Simulation summary

interstitial oxygen in amorphous indium gallium oxide (In:Ga = 1:2), site forming a peroxide in charge state 0, one O bonded to Ga (1.83 Å) and In (2.26 Å), the other to two In (2.14 and 2.45 Å), Fermi level at the CBM, relative to ½O2 by DD-PBE0 (remark: a learned potential made the glass; not checked against measurements, and a related check on crystals missed; one site in one model) => E_form, charge state 0 0.97 eV
CH2C(O)O adsorbed on Mo(111) by RPBE//rev-vdW-DF2 (remark: the same calculation in rev-vdW-DF2 missed its lab check) => formation energy w.r.t. CH4(g) + H2O(g) + H2(g) 1.43 eV
interstitial H near SiO2-covered polar faces of GaN, 4.8 Å into the GaN from interface 2, the N face, (000-1), of GaN against SiO2, bonded to 1 N at charge +1, bonded to 3 Ga at charge -1, Fermi level at the VBM of GaN, against H2 molecules by r2SCAN meta-GGA (remark: one site in one model; not checked against measurements) => E_form(q = +1) -0.23 eV, E_form(q = 0) 2.87 eV, E_form(q = -1) 4.19 eV
Ti(CH2) on the Si-terminated C49-TiSi2(021) surface (a < c < b) by RPBE//rev-vdW-DF2 (remark: the same calculation in rev-vdW-DF2 missed its lab check) => formation energy E_f with respect to solid titanium and gaseous CH4 and H2 0.65 eV
F on O's site in amorphous In-Ga-Zn oxide (In:Ga:Zn = 2:1:2), mean over sites, Fermi level at the conduction band minimum, against ½F2 and ½O2 by DD-PBE0 (remark: a learned potential made the glass; not checked against measurements; some sites trap no further electrons; some of its traps are shallow in r2SCAN, and may ionise in a larger cell) => E_form, charge state -1 0.48 eV
amorphous InGaZnO4 (quenching rate = 270 K/ps) containing one interstitial O2 molecule, at the edge of a void, where it stays an S = 1 O2 molecule at net charge 0, neither O attached to a metal, electron chemical potential at the CBM, O2 gas reservoir by r2SCAN meta-GGA (remark: a learned potential made the glass; not checked against measurements, and a related check on crystals missed; without dispersion; one site in one model) => E_form, charge state 0 0.48 eV
adsorbed CH2NC on Ir(111) by r²SCAN+rVV10//rev-vdW-DF2 (remark: the same calculation in rev-vdW-DF2 missed its lab check) => formation energy w.r.t. CH4(g) + NH3(g) + H2(g) 3.05 eV
interstitial fluorine in amorphous gallium zinc oxide (Ga:Zn = 1:5), site average, EF at the conduction-band edge, referenced to ½F2 by HSE06 hybrid DFT (remark: a learned potential made the glass; not checked against measurements) => E_form, charge state -1 -3.47 eV
CH3C adsorbed on the Mo/N-terminated (001) surface of β-Mo2N by r²SCAN+rVV10//rev-vdW-DF2 (remark: the same calculation in rev-vdW-DF2 missed its lab check) => reaction energy of formation from gaseous CH4 and gaseous H2 1.09 eV
a Si vacancy near the interface of HfO2/SiO2 on Si0.75Ge0.25(001) strained to Si, 1.7 Å into the Si0.75Ge0.25 from interface 1, the upper (001) face of Si0.75Ge0.25 against SiO2, at a site bonded to 1 Ge + 3 Si, Fermi level at the VBM of Si0.75Ge0.25, against Si by HISS (remark: one site in one model; includes a wider rearrangement of the stack; not checked against measurements) => E_form(q = -1) 4.27 eV
peroxide defect formed by hole self-trapping (charge state +2) in amorphous In-Ga-Zn-O (In:Ga:Zn = 5:1:6), on atoms within a few Å of an O site at the top of the valence band, originally bonded to Ga at 1.90 Å, Zn at 1.95 Å, Zn at 2.07 Å, In at 2.33 Å, Fermi level at the conduction band minimum, against the perfect film by HSE06 (relaxed in HSE06) (remark: a learned potential made the glass; not checked against measurements, and a related check on crystals missed; one site in one model) => E_form, charge state +2 2.83 eV
O vacancy near the (11-20)-oriented 4H-SiC/SiO2 interface, 0.6 Å into the amorphous SiO2 from interface 1, at a site bonded to 2 Si, Fermi level at the VBM of 4H-SiC, against O2 molecules by HISS (remark: one site in one model; not checked against measurements) => E_form(q = +2) 4.53 eV, E_form(q = +1) 4.86 eV, E_form(q = 0) 5.19 eV
one excess H2O in molecular or dissociated (2 OH) form in a-InGaZnO (In/Ga/Zn = 10/1/1), at a site beside a void where it rests at charge 0 as two hydroxyls, with O bonded to In at 2.18 Å, In at 2.29 Å, In at 2.45 Å, and O bonded to Zn at 2.07 Å, In at 2.29 Å, In at 2.44 Å, Fermi level at the conduction band minimum, against water vapour by DD-PBE0 (remark: a learned potential made the glass; not checked against measurements, and a related check on crystals missed; without dispersion; one site in one model; includes a lasting rearrangement of the glass) => E_form, charge state 0 -1.23 eV
adsorbed CH3C(O)2CHC(CH2)O on Ru(10-15) by r²SCAN+rVV10//rev-vdW-DF2 (remark: the same calculation in rev-vdW-DF2 missed its lab check) => formation energy w.r.t. CH4(g) + H2O(g) + H2(g) 3.21 eV
F on O's site in amorphous In-Ga-Zn oxide (In:Ga:Zn = 5:1:3), at an O site originally bonded to Zn at 1.99 Å, In at 2.08 Å, Zn at 2.12 Å, In at 2.19 Å, Fermi level at the conduction band minimum, against ½F2 and ½O2 by HSE06 (relaxed in HSE06) (remark: a learned potential made the glass; not checked against measurements; one site in one model; may include the glass's own relaxation) => E_form, charge state +1 -1.00 eV, E_form, charge state -1 0.47 eV
SiCl2N(C(CH3)(NCH3))(CH3) adsorbed on Sc/Si-terminated ScSi(010) (axes c < a < b) by RPBE//rev-vdW-DF2 (remark: the same calculation in rev-vdW-DF2 missed its lab check) => formation energy referenced to gas-phase CH4, NH3, SiH4, HCl and H2 2.43 eV
adsorbed CH3CH2C on Pt(111) by r²SCAN+rVV10//rev-vdW-DF2 (remark: the same calculation in rev-vdW-DF2 missed its lab check) => reaction energy of formation from gaseous CH4 and gaseous H2 1.37 eV
F on O's site in amorphous In-Zn oxide (In:Zn = 1:5), at an O site originally bonded to Zn at 2.00 Å, Zn at 2.11 Å, In at 2.15 Å, In at 2.21 Å, Fermi level at the conduction band minimum, against ½F2 and ½O2 by HSE06 hybrid DFT (remark: a learned potential made the glass; not checked against measurements; one site in one model; in a larger cell the conduction band may take its electrons) => E_form, charge state -1 0.07 eV
interstitial oxygen in amorphous gallium zinc oxide (Ga:Zn = 2:1), at a site where it rests at charge 0 as a peroxide ion, with O bonded to Ga at 1.94 Å, Ga at 1.96 Å, and O bonded to Ga at 1.89 Å, Zn at 2.33 Å, Fermi level at the conduction band minimum, against ½O2 by HISS (remark: a learned potential made the glass; not checked against measurements, and a related check on crystals missed; a single hole may be bound too weakly; one site in one model) => E_form, charge state -1 -1.21 eV
one N atom replacing one O atom in amorphous In-Zn oxide (In:Zn atomic ratio 5:1), site: O, original coordination: 3 In (2.06, 2.13, 2.24 Å), Fermi level: CBM, reference states: ½N2 and ½O2 by DD-PBE0 (remark: a learned potential made the glass; not checked against measurements, and a related check on crystals missed; one site in one model; includes a lasting rearrangement of the glass) => E_form, charge state +1 4.47 eV
interstitial oxygen in amorphous gallium zinc oxide (Ga:Zn = 5:1), at a site where it rests at charge 0 as a peroxide ion, with O bonded to Zn at 2.05 Å, Ga at 2.11 Å, Ga at 2.34 Å, and O bonded to Ga at 1.83 Å, Fermi level at the conduction band minimum, against ½O2 by r2SCAN meta-GGA (remark: a learned potential made the glass; not checked against measurements, and a related check on crystals missed; one site in one model) => E_form, charge state 0 0.94 eV, E_form, charge state -2 -1.85 eV
interstitial F in a non-crystalline In-Ga-Zn mixed oxide (In:Ga:Zn = 1:3:2 by moles of metal), site of a threefold-coordinated fluoride anion at charge -1, F bound to Zn at 2.07 and 2.11 Å and In at 2.16 Å, EF at the bottom of the conduction band, ½F2 reference by DD-PBE0 (remark: a learned potential made the glass; not checked against measurements; one site in one model) => E_form, charge state -1 -3.89 eV
adsorbed H atom on H-precovered Rh(111), precoverage 5.1 × 10¹⁴ cm⁻², supercell area of 1.57 nm² by RPBE//rev-vdW-DF2 (remark: the same calculation in rev-vdW-DF2 missed its lab check on clean surfaces) => H2(g)-referenced formation energy -0.35 eV
surface-bound Ta(CH3)3 on aluminum-terminated Al3Ta(110) by optB88-vdW//rev-vdW-DF2 (remark: the same calculation in rev-vdW-DF2 missed its lab check) => formation energy E_f with respect to solid tantalum and gaseous CH4 and H2 1.99 eV
model 2 of the a-SiO2/a-InGaZnO4 interface with a nearby oxygen vacancy, distance to interface 2 = 4.4 Å, in a-InGaZnO4, neighbors 1 × Ga, 1 × In, 1 × Zn, EF − E_VBM(a-InGaZnO4) = 0, μ from the O2 molecule by HISS (remark: one site in one model; the defect moves or rebonds away from this site; not converged with the cell's size; a lower structure may be missing; not checked against measurements) => E_form(q = +2) -4.10 eV
CH2 adsorbed on Si-terminated IrSi(011) (axes b < a < c) by optB88-vdW//rev-vdW-DF2 (remark: the same calculation in rev-vdW-DF2 missed its lab check) => reaction energy of formation from gaseous CH4 and gaseous H2 0.81 eV
molecule of O2 occupying an interstice of the amorphous Ga2O3 network, void-adjacent site average, EF = E_CBM, vs. O2(g) by r2SCAN meta-GGA (remark: a learned potential made the glass; not checked against measurements, and a related check on crystals missed; without dispersion) => E_form, charge state 0 0.53 eV, E_form, charge state -1 -0.14 eV, E_form, charge state -2 -1.07 eV
molecular N2 at an interstitial site in a-In-Ga-O (In:Ga atomic ratio 1:1), cavity-adjacent position occupied in the 0 charge state by molecular N2, both N atoms uncoordinated by metal, εF at the CBM, chemical potential taken from N2 gas by HISS (remark: a learned potential made the glass; not checked against measurements; without dispersion; one site in one model) => E_form, charge state 0 1.44 eV
Co(tmeda)Cl adsorbed on Co/Si-terminated CoSi(100) precovered with 15.4 Si per nm², 1.56 nm² cell, tmeda: tetramethylethylenediamine by RPBE//rev-vdW-DF2 (remark: the same calculation in rev-vdW-DF2 missed its lab check on clean surfaces; the surface itself rearranges; an adsorbed state may be short-lived; the layer is metastable) => formation energy E_f with respect to solid cobalt and gaseous CH4, NH3, HCl and H2 6.40 eV
interstitial Cl in a non-crystalline In-Ga-Zn mixed oxide (In:Ga:Zn = 3:2:1 by moles of metal), site that at charge -1 holds Cl as chloride bridging one Ga cation at 2.44 Å and two In cations at 2.55 and 2.69 Å, Fermi energy at the conduction band bottom, half of one Cl2 molecule as reference by r2SCAN meta-GGA (remark: a learned potential made the glass; not checked against measurements; one site in one model) => E_form, charge state -1 -0.32 eV
Co(CH3CH(CH3)NCHCHNC(CH3)CH3) on the Al/Co-terminated CoAl(110) surface by RPBE//rev-vdW-DF2 (remark: the same calculation in rev-vdW-DF2 missed its lab check) => formation energy relative to Co(s), CH4(g), NH3(g) and H2(g) 10.11 eV
surface-bound MoO(OH) on silicon-terminated Mo3Si(110) by RPBE//rev-vdW-DF2 (remark: the same calculation in rev-vdW-DF2 missed its lab check) => formation energy E_f with respect to solid molybdenum and gaseous H2O and H2 -0.76 eV